First-principles data

At the r2SCAN level, a neutral Sn-on-La antisite defect (next to 1 P, 2 Sn and 3 Te) in La4SnPTe2 (No. 10) (32-atom cell, from the pure elements) shows a formation energy of 2.96 eV. At the rVV10 level, a neutral Te vacancy defect (site 4 of 9) in InSb5Te9 (No. 156) (45-atom cell, from the pure elements) shows a formation energy of 1.48 eV. According to r2SCAN, a neutral Al-on-Si antisite defect in CoAlSi (No. 216) (24-atom cell, from the pure elements) has a formation energy of 0.45 eV. According to HSE06, a neutral Ca vacancy defect in CaLaPd5As2 (No. 123) (36-atom cell, from the pure elements) (remark: doubtful: it includes the strain energy of another functional's geometry) has a formation energy of 3.73 eV. According to PET-OMat-S (machine-learned potential), a neutral Nb-on-Mn antisite (site 1 of 4) in NbMn8Ru3 (P3m1) (36-atom cell, from the pure elements) has a formation energy of 1.33 eV. At the SOGGA11 level, a neutral Mg-on-Bi antisite defect in Mg2BiN (No. 166) (28-atom cell, from the pure elements) (remark: doubtful: it includes the strain energy of another functional's geometry) shows a formation energy of 0.45 eV. According to PBEsol, a neutral S vacancy defect (site 3 of 6) in Cd5Zn2S6Se (No. 160) (42-atom cell, from the pure elements) has a formation energy of 2.60 eV. At the LDA level, a neutral W vacancy defect (site 1 of 2) in W2MoAl3N6 (No. 156) (48-atom cell, from the pure elements) (remark: doubtful: it includes the strain energy of another functional's geometry) shows a formation energy of 2.70 eV. According to MACE-MPA-0 (machine-learned potential), a neutral Tl vacancy in TlCuHfSe3 (Cmcm) (36-atom cell, from the pure elements) has a formation energy of 0.75 eV. At the PBEsol level, a neutral Cu-on-Ga antisite defect in CuGa4AlTe8 (No. 111) (28-atom cell, from the pure elements) shows a formation energy of 0.94 eV. At the r2SCAN level, a neutral Mg vacancy defect in MgCdTe2 (No. 31) (32-atom cell, from the pure elements) shows a formation energy of 4.31 eV. According to r2SCAN, a neutral V-on-Nb antisite (site 2 of 2) in Nb2WVS8 (Pmm2) (24-atom cell, from the pure elements) (remark: doubtful: it includes the strain energy of another functional's geometry) has a formation energy of 0.13 eV. At the LDA level, a neutral H interstitial in CaF2 (No. 62) (24-atom cell, Ca-rich) (remark: doubtful: it includes the strain energy of another functional's geometry) shows a formation energy of 2.99 eV. At the PET-OMat-S (machine-learned potential) level, a neutral Te vacancy defect (site 7 of 7) in TiMo3STe7 (No. 6) (24-atom cell, from the pure elements) (remark: doubtful: it includes the strain energy of another functional's geometry) shows a formation energy of 2.78 eV. According to r2SCAN, a neutral Sc vacancy defect in C15 ScCo2 (24-atom cell, Sc-rich) has a formation energy of 2.27 eV. At the optB88-vdW level, a neutral Sr vacancy defect in Sr2LaRh4Sb3 (No. 115) (30-atom cell, from the pure elements) (remark: doubtful: it includes the strain energy of another functional's geometry) shows a formation energy of 3.04 eV. At the SevenNet-l3i5 (machine-learned potential) level, a neutral Sr vacancy (next to 7 Cu and 6 Sr) in Sr4Cu3Ga (Pmm2) (32-atom cell, from the pure elements) shows a formation energy of 1.29 eV. At the LDA level, a neutral In-on-Ga antisite in In2Ga2S3Se3 (C2) (30-atom cell, from the pure elements) (remark: doubtful: it includes the strain energy of another functional's geometry) shows a formation energy of -0.18 eV. According to SCAN+rVV10, a neutral O interstitial in YNi3Zn2 (No. 65) (36-atom cell, from the pure elements) (remark: doubtful: it includes the strain energy of another functional's geometry) has a formation energy of -1.96 eV. At the LDA level, a neutral Te vacancy defect (next to 4 Ge and 2 Sn) in SnGe3SeTe3 (No. 8) (48-atom cell, from the pure elements) (remark: doubtful: it includes the strain energy of another functional's geometry) shows a formation energy of 2.27 eV. According to SevenNet-l3i5 (machine-learned potential), a neutral H vacancy defect in SrHOI (No. 12) (32-atom cell, from the pure elements) has a formation energy of 1.77 eV. At the r²SCAN+D3(BJ)-ATM level, a neutral N vacancy defect in RaThN2 (No. 194) (32-atom cell, from the pure elements) shows a formation energy of 3.04 eV. At the PBEsol level, a neutral S vacancy defect in Ga3S4 (No. 141) (28-atom cell, S-rich) shows a formation energy of 1.60 eV. According to MACE-MPA-0 (machine-learned potential), a neutral Ni vacancy defect (site 2 of 3) in VNi5 (No. 65) (36-atom cell, Ni-rich) has a formation energy of 1.68 eV.